[LAK] VPd3 in I4/mmm: net magnetic moment = 0.39 μB/atom